formula	symmetry	method	remark	mixing enthalpy with respect to Amm2 PbZrO3 and Amm2 PbHfO3 [meV atom⁻¹]
orthorhombic lead hafnium zirconium oxide (Pb2HfZrO6)	Imm2	r²SCAN	doubtful: the cell and its end members may not have kept one structure	0.153